Simulation summary

[optB88-vdW//r2SCAN+rVV10] amorphous Si3N4 with surface densities of 4.3 NH2 and 4.3 NH per nm², H2 adsorbed on a full inhibitor layer of acetic acid (bound by AcOH + NH2* → C2H3O2* + NH3; 4.3 per nm²), simulation cell cross-section 1.16 nm² (remark: r2SCAN+rVV10 missed its lab check on layers' densities and losses; one patch of a glass that a learned potential made; the slab has a lower form): energy change on adsorption of the intact molecule (negative if bound) = -0.13 eV
[RPBE on r2SCAN geometries] TiC (titanium monocarbide) in Fm-3m, no. 225, vacancy-mediated migration of silver, Ti-substitutional, in a pair with V_Ti, rich limits at Δμ_i = 0 or zero vacancy formation energy, whichever is reached first, without other compounds (remark: the same calculation in r2SCAN missed its lab check; a lower path may be missing; diffusion in real samples may be far faster): E_a for diffusion, equilibrium c_v, Ti-rich = 7.24 eV, E_a for diffusion, equilibrium c_v, C-rich = 6.74 eV
[ωB97X-D3(BJ)] gaseous HfH2Cl2⁻, doublet, anion of: dichlorodihydridohafnium: centre-to-ligand Hf–H distance = 1.899 Å, centre-to-ligand Hf–Cl distance = 2.429 Å, Cl–Hf–Cl angle = 140 °, Cl–Hf–H angle = 99 °, H–Hf–H angle = 126 °
[rev-vdW-DF2] the reaction SiHF3* → SiF3* + H* on Si-terminated NiSi2(111) (remark: not checked against measurements): surface reaction energy ΔE, each adsorbate in its own cell = -0.58 eV
[RPBE//rev-vdW-DF2] the reaction CCHCH(O)CHCC* → CCHCH(O)CCC* + H* on Ru(10-11): forward activation barrier from the adsorbed reactant = 1.50 eV
[HSE06-D3(BJ)//r2SCAN+rVV10] H/Ge(100)-(2×1) with H-Ge-Ge-H dimers, etch step (*Ge)2(*GeH)GeF + H2O(g) → (*Ge)(*GeH)GeF(OH) + *GeH (H2O breaking the Ge-Ge back bond), supercell cross-section 1.28 nm² (remark: r2SCAN+rVV10 missed its lab check on barriers): barrier height ΔE‡ above the adsorbed pre-reaction complex = 1.76 eV, transition-state energy relative to the separated reactants = 1.35 eV, ΔE‡_rev = 0.87 eV
[ωB97M-V//r2SCAN+rVV10] clean monoclinic HfO2(-111) substrate after SiF4 adsorption, molecular adsorption, coverage 0.76 nm⁻² (remark: not checked against measurements; at best metastable, as a reacted form is lower in r2SCAN+rVV10): adsorption energy (negative if bound) = -2.14 eV
[HSE06] Te-site Ge in free-standing 2H-MoTe2 single layer (remark: such sites, shapes and spins missed their lab check): μ_spin, net, at charge -1 = 1 μB, distance from Ge to the nearest Mo atom, charge state q = -1 = 2.54 Å, Bader charge on Ge (q = -1) = -0.11 e, μ_spin, net, at charge -2 = 0.0 μB, distance from Ge to the nearest Mo atom, charge state q = -2 = 2.64 Å, Bader charge on Ge (q = -2) = -0.17 e